PET-OMat-S (machine-learned potential) gives triclinic Hf6RuS in P-1 a θ_D from elastic constants of 244.6 K.
r²SCAN predicts that neutral antisite As on the Pt sublattice (As_Pt) in cubic MgPtAs in F-43m (supercell of 48 atoms) has a mean outward NN displacement Δr around the defect of 0.141 angstrom and a maximum atomic displacement in the host lattice of 0.165 angstrom.